ωB97X-D3(BJ) predicts that the gas-phase protolysis CuCl + HCOOH → Cu(HCOO) + HCl has a r(Cu–Cl) of the reacting bond in the first reactant of 2.08 Å, a BO_Mayer(Cu–Cl) of the reacting bond in reactant 1 of 0.94, a net charge on the Cu atom in reactant 1 by Hirshfeld partitioning of 0.42 e, a reacting H-O bond distance in reactant 2 of 0.97 Å and a Mayer bond order of the reacting H-O bond in the second reactant of 0.95.
transition-state theory on rev-vdW-DF2//r2SCAN+rVV10 predicts that the reaction O-H* + BCl3 → O-BCl2* + HCl on amorphous Si2N2O substrate exposing 1.7 NH2, 3.4 OH and 3.4 NH sites per square nanometer (cell footprint 1.18 nm², gas pressure set to 10 Pa) (remark: not checked against measurements; its edge-sharing tetrahedra may be unusually reactive; one patch of a glass that a learned potential made; the adsorbed by-product has given its proton to another atom; the slab has a lower form) has an Arrhenius activation energy for desorption of the gaseous product at 250 °C of 0.53 eV and a log10 of the desorption rate constant of the gaseous product in s⁻¹ at 250 °C of 10.9.
HISS predicts that oxygen vacancy (V_O) close to the interface between amorphous HfO2 and amorphous In3GaZn2O8 (0.0 Å into the amorphous HfO2 from interface 2, total charge 0, reaction: the O vacancy + H2 → 2 H on its cations) (remark: one path at one site in one model; may include a change elsewhere in the stack; not checked against measurements) has a reverse reaction barrier of 1.15 eV.
LDA predicts that B-substituted wurtzite Ga0.75Sc0.25N (12.5% cation-site substitution) (0 GPa, one Ga30Sc12B6N48 quasirandom supercell, spatially uniform +P to −P switching through P6_3/mmc) (remark: the same calculation in r2SCAN+rVV10 missed its lab check; real films switch at far lower fields) has a homogeneous-switching coercive field from the path's steepest slope, forward of 24.9 MV/cm and an ideal coercive field from the steepest point of the switching energy profile, backward of 25.1 MV/cm.
transition-state theory on r2SCAN+rVV10 gives the reaction [C6H6N]* + Zr(NMe2)4 → NMe2* + [C6H6N]Zr(NMe2)3* (Zr(NMe2)4 = tetrakis(dimethylamido)zirconium) at a full inhibitor layer of aniline (bound by aniline → C6H6N* + ½ H2; 4.5 per nm²), less one molecule per cell, on clean (100)-oriented TiN surface (cell footprint 1.78 nm², gas pressure set to 10 Pa) (remark: not checked against measurements; a product has no bond to the surface, and might desorb; an unconfirmed saddle; other bonds change too; with estimated vibrations) a log10 of the backward rate constant (s⁻¹) at 250 °C of 5.3.
HSE06//r2SCAN+rVV10 gives the removal of one surface atom as H2O(g) on rearranged configuration of F-bearing a-HfO2 after HF adsorption at 6.7 molecules/nm² (1.20 nm² supercell) (remark: not checked against measurements; a rebuilt layer, which a real surface needn't reach; an upper bound; one patch of a glass that a learned potential made) a removal energy of the most easily removed site found, with surface species providing any ligands of 0.86 eV.
r2SCAN+rVV10 predicts that a 4-atom Co cluster on bare W-terminated WC(0001) (unreacted on the surface) (remark: this method missed its lab check) has an energy of the heaped or upright form less the flat-lying form of 1.24 eV.
r2SCAN+rVV10 gives a C atom (in C2H5; bonded to 3 H and C) of the adsorbed product of the step ZnEt2 → ZnEt* + Et* on adsorbate-free Rh(111) (adsorbed at an areal density of 1.01/nm²) (remark: the product may have lower forms) a carbon–hydrogen bond length of 1.10 Å, a length of the C–C bond of 1.51 Å and a height above the topmost non-hydrogen atom of the adsorbate-free surface of 2.8 Å.
ωB97M-V/C-PCM//B3LYP-D4 with no outer waters and a literature proton hydration energy predicts that the 2-electron reduction of [Pt(OH)3(H2O)3]⁺ to [Pt(OH)3(H2O)]⁻ and 2 H2O in aqueous solution (remark: the same calculation in ωB97M-V/SMD missed its lab check) has a standard electrode potential vs SHE of 0.83 V.
optB88-vdW//rev-vdW-DF2 gives atomic H adsorbed on Al-terminated θ-CuAl2(001) precovered with 5.5 Cl per nm² (1.46 nm² cell) (remark: the same calculation in rev-vdW-DF2 missed its lab check on clean surfaces) a reaction energy of formation from gaseous H2 of -0.04 eV and an E_ads − E_ads(clean surface), positive if weaker of 0.10 eV.
scalar-relativistic PBE0 gives the carbon–hafnium neutral-atom pair in isolation (lowest electronic state found, relative to the separated-atom limit) (remark: not checked against measurements; lacks spin-orbit coupling, which matters here) a potential energy of interaction with the atoms 1.4 Å apart of 0.287 eV, a potential energy of interaction with the atoms 1.5 Å apart of -2.283 eV and a potential energy of interaction with the atoms 1.6 Å apart of -3.760 eV.
ωB97M-V//r2SCAN+rVV10 predicts that the ligand transfer F* + SiHCl(CH3)2 → Cl* + SiHF(CH3)2, which hands Cl to a top Al atom (originally bonded to 2 O and 2 F) on fluorinated (0001)-oriented alpha-phase Al2O3, fluorine areal density 10.2×10¹⁴ cm⁻² (1.37 nm² supercell) (remark: r2SCAN+rVV10 missed its lab check on barriers; the starting site has a lower form) has a reaction barrier with respect to the adsorbed reactant of 0.48 eV, an E_TS − E_separated reactants of -0.29 eV, a reverse barrier from the adsorbed products of 0.60 eV and a maximum energy climb along the path through desorption, from any state to a later one of 0.68 eV.
PBEsol (partly with r2SCAN force constants) + T-matrix and Boltzmann transport gives Al on a lattice site (Al(C)) in cubic diamond (C) (defect charge +1, spin moment 2 μ_B, concentration 1·10²⁰ cm⁻³, neglecting scattering by free electrons and holes) (remark: the same calculation in r2SCAN missed its lab check on dopants that give free carriers; leaves out scattering by the defect's spin or reorientation; rough, as its spin state depends on the k-points) a κ_lat at room temperature with the defects modeled as pure mass disorder of 1110 W m⁻¹ K⁻¹ and a κ_L (300 K, defect IFC perturbation only) of 717 W m⁻¹ K⁻¹.
r2SCAN+rVV10 gives the band of the skeletal bend at N bonded to two C and Hf (mixed with the skeletal bend at Hf bonded to three N and Si; the higher in wavenumber of 2 such; 2 modes per cell) at the reacting site after the step Si-H* + Hf(NEtMe)4 → Si-Hf(NEtMe)3* + HNEtMe on Si(100)-(2×1) with the dangling bond of each dimer atom saturated by H (1.2 nm² surface cell) (remark: the product may have lower forms) a proportion of the band due to the named motion of 44 %.
scalar-relativistic PBE0 predicts that an isolated pair of neutral He and Rb atoms (lowest electronic state found, relative to the separate atoms) (remark: not checked against measurements) has a potential energy of interaction with the atoms 1.3 Å apart of 9.528 eV, a potential energy of interaction with the atoms 1.4 Å apart of 6.796 eV, a potential energy of interaction with the atoms 1.5 Å apart of 4.821 eV, a potential energy of interaction with the atoms 1.6 Å apart of 3.406 eV, a potential energy of interaction with the atoms 1.8 Å apart of 1.697 eV and a potential energy of interaction with the atoms 2 Å apart of 0.861 eV.
HSE06 on r2SCAN geometries predicts that Mn on Cd's site at the intrinsic stacking fault on (111) in cubic CdTe (F-43m) (charge state 0) (remark: not checked against measurements) has a ΔE_seg (site adjacent to the fault plane, nearest position, negative = segregation favored) of -0.003 eV.
PBEsol on HSE06 geometries predicts that N on As's site next to a vacancy of As in zinc-blende GaAs (F-43m) (charge 0, spin 1/2, about C1 symmetry, nucleus: Ga with 3 As at 2.49 to 2.60 Å and 1 Ga at 2.90 Å, 4.12 Å from the atom with the most spin) (remark: this charge is never the stable one; the isotropic part lacks core polarization) has a Fermi contact term for ⁶⁹Ga of 251 MHz and a ⁶⁹Ga anisotropic hyperfine parameter b (A∥ = a + 2b) of 5.27 MHz.
RPBE on r2SCAN geometries gives slip by 1/2[110] on (001) in cubic HfC (Fm-3m) (remark: not checked against measurements) an unstable SFE with out-of-plane relaxation only of 2887 mJ/m².
scalar-relativistic r2SCAN gives the copper–ruthenium neutral-atom pair in isolation (lowest state found, a positive value means Ru is the positive end of the dipole) an electric dipole moment μ(r = 2.2 Å) of 0.78 D.
r²SCAN gives an In atom (bonded to 5 O; to 6 O without the defect; 2.22 Å from the defect) at an O vacancy (charge 0; the missing O was bonded to 1 In and 2 Ga; nearest metals Ga at 1.6 Å, Ga at 1.7 Å, In at 2.2 Å, In at 3.3 Å and Ga at 3.5 Å) in a-In-Ga-O (cation ratio In:Ga = 1:2) (remark: not checked against measurements; a learned potential made the glass; with the core hole its sign may differ) an initial-state In 1s binding energy relative to the average for indium in the defect-free film of 0.10 eV and an initial-state contribution to the In 1s binding energy shift, referenced to the same atom with no defect present of 0.39 eV.
PBEsol + defect scattering theory predicts that P in an interstitial position (P(i)) in orthorhombic ZrSi2 (Cmcm) (remark: not checked against measurements; a host atom left its site as it relaxed) has an average residual resistivity per at.% over crystal directions, dilute limit of 55.8 μΩ cm per at.%.
r2SCAN+rVV10 gives a full inhibitor layer of (dimethylamino)trimethylsilane (bound by SiMe3(NMe2) + H* → SiC3H9* + C2H7N) on amorphous MoO3 with 4.1 OH per nm² (a model of molybdenum's native oxide) (1.46 nm² cell, 2.7 molecules per nm²) (remark: one patch of a glass that a learned potential made) a highest occupied state of the slab referenced to the vacuum level of -6.70 eV and a LUMO energy of the slab relative to the vacuum level of -4.41 eV.
GGA-PBEsol predicts that La-substituted wurtzite Al0.67Sc0.33N (16.7% cation-site substitution) (zero stress, one Al24Sc16La8N48 special quasirandom structure (SQS)) (remark: not checked against measurements) has a lattice constant a of 3.419 Å and a lattice constant c of 5.129 Å.
PBE0-D3(BJ)//ωB97X-D3(BJ) predicts that the gas-phase dissociation GeMe3(iPr) → GeMe2(iPr) + CH3 (remark: not checked against measurements) has a BDE at 0 K of 3.34 eV.